optB88-vdW predicts that IrNbNi$_{2}$Ta$_{2}$ (#107) (remark: doubtful: it includes the strain energy of another functional's geometry) has a mixing enthalpy with respect to P4/mmm Nb$_{3}$IrNi$_{2}$ and P4/mmm Ta$_{3}$IrNi$_{2}$ of -2.247 meV per atom.